DFT results

Mg4Si2O7(OH)2·H2O (Cm) by r2SCAN+rVV10 -> enthalpy of formation -2.45 eV/atom
B2SeS2 (C2/c) by r2SCAN+rVV10 -> enthalpy of formation -0.36 eV/atom
Ba3Sc2P4 (Pnna) by DFT (r2SCAN) -> enthalpy of formation -1.40 eV/atom
Ag2TaNbTe5 (P-1) by r2SCAN+rVV10 -> enthalpy of formation -0.34 eV/atom
HfZr2N4 (C2/m) by DFT (r2SCAN) -> enthalpy of formation -1.82 eV/atom
LaCrMoN4 (Pnma) by DFT (r2SCAN) -> enthalpy of formation -0.95 eV/atom
ZrGe7 (Pmma) by DFT (r2SCAN) -> enthalpy of formation -0.10 eV/atom
Ca6ZrO8 (Fm-3m), NM calculation by DFT (r2SCAN) -> enthalpy of formation -3.33 eV/atom
ZrVSi (P4/nmm) by DFT (r2SCAN) -> enthalpy of formation -0.81 eV/atom
Cu2Se3 (Pnma), NM calculation by r2SCAN+rVV10 -> enthalpy of formation -0.13 eV/atom
Y4InN5 (P2/m) by DFT (r2SCAN) -> enthalpy of formation -1.51 eV/atom
cubic Laves phase TiCo2 by DFT (r2SCAN) -> enthalpy of formation -0.22 eV/atom
MgNi2Bi (P-3) by r2SCAN+rVV10 -> enthalpy of formation -0.06 eV/atom
Al2WO6 (Pbcn) by DFT (r2SCAN) -> enthalpy of formation -2.84 eV/atom
Y5C (R-3m) by DFT (r2SCAN) -> enthalpy of formation -0.21 eV/atom
AuSnBO4 (P1) by r2SCAN+rVV10 -> enthalpy of formation -1.69 eV/atom